## Ce3Al4Si6 (P-3m1)
DFT (PBEsol) results
log₁₀(TK/K): 1.5
Ce 4f⁰ weight in the Kondo model: 2 %
average 4f hybridisation strength Δ in the 3 eV window just below EF: 85 meV

## tetragonal CeFe4Al8 (I4/mmm)
DFT (PBEsol) results
log₁₀(TK/K): 3.5
Ce 4f⁰ weight in the Kondo model: 39 %
average 4f hybridisation strength Δ in the 3 eV window just below EF: 141 meV

## orthorhombic Ce4Ni3Pt (Pmm2)
DFT (PBEsol) results
log₁₀(TK/K): 3.1
Ce 4f⁰ weight in the Kondo model: 28 %
average 4f hybridisation strength Δ in the 3 eV window just below EF: 136 meV

## tetragonal CeNi2B2N (I4/mmm)
DFT (PBEsol) results
log₁₀(TK/K): 3.7
Ce 4f⁰ weight in the Kondo model: 41 %
average 4f hybridisation strength Δ in the 3 eV window just below EF: 188 meV

## tetragonal CeB4 (P4/mbm)
DFT (PBEsol) results
log₁₀(TK/K): 3.5
Ce 4f⁰ weight in the Kondo model: 30 %
average 4f hybridisation strength Δ in the 3 eV window just below EF: 176 meV

## CeRh6Sb (Fm-3m)
DFT (PBEsol) results
log₁₀(TK/K): 4.3
Ce 4f⁰ weight in the Kondo model: 47 %
average 4f hybridisation strength Δ in the 3 eV window just below EF: 542 meV

## monoclinic CeFe4Pd11 (C2/m)
DFT (PBEsol) results
log₁₀(TK/K): 4.1
Ce 4f⁰ weight in the Kondo model: 49 %
average 4f hybridisation strength Δ in the 3 eV window just below EF: 378 meV

## orthorhombic Ce2Co2Zn (Cmce)
DFT (PBEsol) results
log₁₀(TK/K): 3.9
Ce 4f⁰ weight in the Kondo model: 41 %
average 4f hybridisation strength Δ in the 3 eV window just below EF: 319 meV

## orthorhombic Ce2Pt3Ge5 (Ibam)
DFT (PBEsol) results
log₁₀(TK/K): 0.4
Ce 4f⁰ weight in the Kondo model: 1 %
average 4f hybridisation strength Δ in the 3 eV window just below EF: 80 meV